(100)-oriented Si substrate (2×1, every dimer atom bonded to one Cl) relative to an amorphous SiO2 substrate (4.1 OH/nm²), initial uptake of SnCl4 with no inhibitor, precursor pressure at the surface 10 Pa
functional: transition-state theory on HSE06-D3(BJ)//r2SCAN+rVV10 (no better than guessing on published processes)
remark: r2SCAN+rVV10 missed its lab check on sticking probabilities; first steps on ideal surfaces, not a film's selectivity; one patch of a glass that a learned potential made; the limits are for a further step that takes 1 s or no time; the slab has a lower form; this approach missed its lab check on selectivity; uptake on Cl-terminated Si is rough; uptake on SiO2 may be too low
lower limit of log10 of the uptake rate on Cl-terminated Si over that on SiO2 (250 °C): -22.7
lower limit of log10 of the uptake rate on Cl-terminated Si over that on SiO2 (400 °C): -20.4
lower limit of log10 of the uptake rate on Cl-terminated Si over that on SiO2 (550 °C): -18.9
upper limit of log10 of the uptake rate on Cl-terminated Si over that on SiO2 (250 °C): -16.4
upper limit of log10 of the uptake rate on Cl-terminated Si over that on SiO2 (400 °C): -12.5
upper limit of log10 of the uptake rate on Cl-terminated Si over that on SiO2 (550 °C): -10.0